When the reaction O-H* + MoCl5 → O-MoCl4* + HCl at a full inhibitor layer of acetic acid (bound by AcOH + OH* → C2H3O2* + H2O; 5.4 per nm²), less one molecule per cell, on amorphous Al2O3 with 7.2 OH per nm² (1.11 nm² cell) is calculated with optB88-vdW//r2SCAN+rVV10 (remark: not checked against measurements; a surface atom is drawn up, over an unknown barrier; one patch of a glass that a learned potential made; the reference layer relaxed to a lower form; the slab has a lower form; the top may be a constrained point on the way into the layer), the transition-state energy referenced to the reactants at infinite separation is 1.14 eV and the change in transition-state energy due to the inhibitor (inhibited − uninhibited, most favorable site on each) is 2.37 eV. When the reaction Si-H* + BuSH → Si-SBu* + H2 (BuSH = butanethiol) on β-Si3N4(0001) with 6.0 Si-H and 6.0 NH per nm² (1.50 nm² cell) is calculated with ωB97M-V//r2SCAN+rVV10 with a CCSD(T) cluster correction (remark: r2SCAN+rVV10 missed its lab check on barriers), the transition-state energy referenced to the reactants at infinite separation is 1.71 eV. We ran ωB97M-V//r2SCAN+rVV10 with a CCSD(T) cluster correction on the reaction O-H* + Si(nPr)(OMe)3 → O-Si(nPr)(OMe)2* + MeOH (Si(nPr)(OMe)3 = trimethoxy(propyl)silane) on a-SiO2 with a surface OH coverage of 4.1 per nm² (surface cell area 1.45 nm²) (remark: r2SCAN+rVV10 missed its lab check on barriers; one patch of a glass that a learned potential made; the slab has a lower form) and found that its transition-state energy referenced to the reactants at infinite separation is 0.04 eV. We ran optB88-vdW//r2SCAN+rVV10 on the reaction [C5H7O2]* + HfCp(NMe2)3 → NMe2* + [C5H7O2]Hf(C5H5)(NMe2)2* (HfCp(NMe2)3 = (cyclopentadienyl)tris(dimethylamido)hafnium) at a full inhibitor layer of acetylacetone (enol) (bound by Hacac + OH* → C5H7O2* + H2O; 3.3 per nm²), less one molecule per cell, on a-HfO2 with a surface OH coverage of 6.7 per nm² (surface cell area 1.19 nm²) (remark: not checked against measurements; a higher saddle may lie on the way; from a constrained structure, not a true saddle; one patch of a glass that a learned potential made) and found that its transition-state energy referenced to the reactants at infinite separation is 1.72 eV and its Ea from the adsorbed state is 2.70 eV. We ran rev-vdW-DF2//r2SCAN+rVV10 on the reaction [C7H5O]* + Hf(NMe2)4 → NMe2* + [C7H5O]Hf(NMe2)3* (Hf(NMe2)4 = tetrakis(dimethylamido)hafnium) at a full inhibitor layer of benzaldehyde (bound by benzaldehyde → C7H5O* + ½ H2; 2.5 per nm²), less one molecule per cell, on bare (0001) face of ruthenium (surface cell area 1.57 nm²) (remark: not checked against measurements; from a constrained structure, not a true saddle; the true top may be higher) and found that its transition-state energy referenced to the reactants at infinite separation is -0.63 eV. We ran r2SCAN+rVV10 on the reaction Mo(MeCp)(CO)2(NO) → Mo(MeCp)(CO)(NO)* + CO* (Mo(MeCp)(CO)2(NO) = dicarbonyl(methylcyclopentadienyl)(nitrosyl)molybdenum) on bare (110) face of tungsten (surface cell area 1.13 nm²) (remark: this method missed its lab check on barriers) and found that its transition-state energy referenced to the reactants at infinite separation is -6.61 eV. We ran r2SCAN+rVV10 on the reaction ethanedithiol → C2H5S2* + H* (by S-H scission, on the surface's metal atoms; ethanedithiol = 1,2-ethanedithiol) on pristine TiN(100) (surface cell area 1.16 nm²) (remark: this method missed its lab check on barriers; a structure isn't fully relaxed) and found that its transition-state energy referenced to the reactants at infinite separation is -0.66 eV.